Computed values

bare W(110) versus amorphous SiO2 with 4.1 OH per nm², initial uptake of tetraisopropoxohafnium after the inhibitor bis(dimethylamino)dimethylsilane (100 Pa; a layer with a one-molecule gap in each cell wherever it stays), precursor at 10 Pa by transition-state theory on optB88-vdW//r²SCAN+rVV10 (no better than guessing on published processes) (remark: r2SCAN+rVV10 missed its lab check on sticking probabilities; first steps on ideal surfaces, not a film's selectivity; one patch of a glass that a learned potential made; the slab has a lower form; this approach missed its lab check on selectivity; uptake on SiO2 may be too high; uptake on W(110) may be too high) -> orders of magnitude by which uptake on W(110) is faster than on SiO2 at 150 °C 0.0, orders of magnitude by which uptake on W(110) is faster than on SiO2 at 250 °C 0.0, orders of magnitude by which uptake on W(110) is faster than on SiO2 at 350 °C 0.0